Calculated properties

Formula	Symmetry	Case	Method	Remark	Result
CaBe2Ge2 (calcium beryllium germanide)	P4/nmm	-	PBE	-	formation energy per atom -0.3 eV per atom
Ga2LuAlO6 (gallium lutetium aluminum oxide)	R3	-	PBEsol	doubtful	enthalpy of mixing ΔH_mix from the R3c end members GaAlO3 and GaLuO3 34.08 meV per atom
diamond cubic elemental silicon(001)	Fd-3m	H-terminated 5.5 Å slab	PBE	-	electron affinity (EA) 3.4 eV
B20 rhodium monogermanide(001)	P2_13	12.1 Å slab	r2SCAN	-	vacuum work function 4.6 eV
ScHf3Al12	P4mm	neutral Al vacancy (site 1 of 8), 32-atom cell, from the pure elements	PET-OMAD-S (machine-learned potential)	-	defect formation energy 1.7 eV
Ba3SrTe4	Pm-3m	-	PBEsol	-	cell volume per atom 41 Å3/atom
intermetallic SrAl4	I4/mmm	neutral missing Al atom (4-fold site), 25-atom simulation cell, Sr-rich chemical potentials	PET-OMat-S (machine-learned potential)	-	defect formation energy 0.7 eV
RuGeO4	Cmmm	-	SevenNet-l3i5 (machine-learned potential)	-	cell volume per atom 10 Å3/atom
Co	-	(10-10) film, about 11 Å thick	PBEsol	-	electronic DOS in a window of about ±0.2 eV centered on the Fermi energy 0.926 states/eV per atom; spin polarization near the Fermi level -66.50 %; largest on-site spin moment 1.836 Bohr magnetons
intermetallic LiRuGa2	-	thin film exposing the (110) face, approx. thickness 11 Å, Ge instead of the outermost Ga	PBE	-	calculated band gap Eg 0.0 eV
PtPd3Ni2Si3 (platinum palladium nickel silicide)	Amm2	-	PBEsol	-	cell volume per atom 13 Å3/atom
Hf2NO	R-3m	-	MACE-MPA-0 (machine-learned potential)	doubtful: it relaxed to a cell whose proportions differ from the given one's by over 8%	cell volume per atom 12 Å3/atom